{"compound": "MnPtCo4", "space_group": "Cmmm", "method": "DFT-PBEsol", "formation energy [eV atom⁻¹]": -0.03}
{"compound": "Ir2PtNi", "space_group": "Cmcm", "method": "MACE-MPA-0 (machine-learned potential)", "formation energy [eV atom⁻¹]": 0.09}
{"compound": "ordered W1.5Mo1.5Ni", "space_group": "P4mm", "method": "hybrid DFT (HSE06)", "formation energy [eV atom⁻¹]": 0.29}
{"compound": "SnZn4Se5", "space_group": "I4/mmm", "method": "DFT (r2SCAN)", "formation energy [eV atom⁻¹]": -0.46}
{"compound": "UNiSn5", "space_group": "P4/mmm", "method": "hybrid DFT (HSE06)", "remark": "doubtful: it includes the strain energy of another functional's geometry", "formation energy [eV atom⁻¹]": -0.19}
{"compound": "InCoGaF6", "space_group": "C2", "method": "r2SCAN+rVV10", "formation energy [eV atom⁻¹]": -2.43}
{"compound": "In5Sb3S3", "space_group": "Pmm2", "method": "DFT (r2SCAN)", "formation energy [eV atom⁻¹]": -0.40}
{"compound": "Ga2Al4P3Sb3", "space_group": "Pmm2", "method": "AM05", "formation energy [eV atom⁻¹]": -0.23}